Calculated properties

With PBEsol, we obtain for a (100)-oriented surface of orthorhombic HfZrO4 (hafnium zirconate) (space group Pmmn) (8.9 Å slab) an avg. NN distance r_NN of 2.050 angstrom, a film thickness measured between the outermost atomic centers of 7.319 angstrom and a shortest interatomic distance of 1.998 angstrom.

Calculations on a neutral S antisite on the Se site in tetragonal Zn2SSe (space group P-4m2) (cell size N_atoms = 32) with HSE06@PBE yield a theoretical maximum gap around the Fermi energy of 2.757 eV and a theoretical HOMO-LUMO gap of 2.757 eV.

With PBE, we obtain for face-centered cubic nickel(001) surface (8.7 Å slab) (remark: doubtful: it includes the strain energy of another functional's geometry) a γ_surf of 2.3 J/m². When Ni (Fm-3m) is measured, the mean surface energy is 2.28 J/m² (crystal-vapor).

With PBE0@PBE, we obtain for monoclinic Ga5P2As2Sb(010) surface (space group Cm) (6.0 Å slab) a valence band maximum below the vacuum level of 5.8 eV.

With PBE, we obtain for a (100)-oriented surface of tetragonal Na3PSe4 (sodium tetraselenophosphate) (space group P-421c) (7.4 Å slab) a valence band maximum below the vacuum level of 5.6 eV.

Calculations on a (100)-oriented surface of tetragonal Pd4S (tetrapalladium sulfide) (space group P-421c) (7.7 Å slab) with PET-MAD-S 1.6 (machine-learned potential) yield a γ_surf of 1.4 J/m².

Calculations on orthorhombic W3Ag (space group Cmmm) with PW91 yield a N(E) within ~0.2 eV of E_F of 0.602 states/eV per atom and a mean Fermi speed of 5.518 10⁵ m/s.

With PBEsol, we obtain for a neutral Si-on-Ge antisite (site 5 of 5) in SnGe5Si2 (space group P3m1) (32-atom cell, from the pure elements) (remark: doubtful: it includes the strain energy of another functional's geometry) an E_f of 0.1 eV.